First-principles data

DFT (PBEsol) predicts that MgCd7SSe7 (space group P3m1, no. 156) (biaxially strained by -0.5% in the (0001) plane) (remark: without LO-TO splitting) has a highest zone-center phonon of 301 cm⁻¹.
DFT (r2SCAN) predicts that MgHg2S3 (space group Cc) (+2.4% uniaxial strain along [010]) (remark: without LO-TO splitting) has a highest zone-center phonon of 342 cm⁻¹.